First-principles data

Within HSE06+TS, Nb3Si2S6F6 (space group Cm) (scheme: MBD-FI, parts: layers) is found to have a HSE06 exfoliation energy E_exf with TS dispersion correction of 11.6 meV/Å².
Co2ReO4(OH)3 (space group P-3) (scheme: MBD-FI, parts: layers) was studied in HSE06+TS (on r2SCAN+U+rVV10's structures), where its HSE06 exfoliation energy E_exf with TS dispersion correction equals 14.4 meV/Å².